Simulation summary

HfTeSe (C2/m), at 2 GPa by LDA => DOS within ~0.2 eV of EF 0.189 states/eV per atom
Al₄Ag (R3̄m), +2% [112̄0] uniaxial strain by HSE06 => DOS within ~0.2 eV of EF 0.275 states/eV per atom, strain energy Es 3.439 meV atom⁻¹, uniaxial stress σ (positive in tension) 3.024 GPa
AgBa₂ (Amm2) by PBEsol => DOS within ~0.2 eV of EF 0.934 states/eV per atom, avg. Fermi velocity vF 3.126 10⁵ m/s, G_VRH 8.28 GPa, E_Hill 21.43 GPa, direction-averaged Drude plasma frequency 2.786 eV, ⟨ρλ⟩ (orientational average) 25.98 10⁻¹⁶ Ω m²
WVTi (P3m1) by LAK => DOS within ~0.2 eV of EF 1.101 states/eV per atom, avg. Fermi velocity vF 2.850 10⁵ m/s
Rb2AgBr3Cl (Amm2) by MS-B86bl => DOS within ~0.2 eV of EF 0.512 states/eV per atom
GeSiC (Imm2), -3% [100] uniaxial strain by HSE06 => DOS within ~0.2 eV of EF 0.077 states/eV per atom, strain energy Es 11.50 meV atom⁻¹, uniaxial stress σ (positive in tension) -7.774 GPa
AgCuBa₂C (P4/mmm) by PBEsol => DOS within ~0.2 eV of EF 0.447 states/eV per atom, G_VRH 24.44 GPa, E_Hill 63.04 GPa, elastic stiffness coefficient c11 96.81 GPa, elastic stiffness coefficient c12 18.06 GPa, elastic stiffness coefficient c13 17.40 GPa
Ti6InGa (P-6m2) by WC => DOS within ~0.2 eV of EF 0.976 states/eV per atom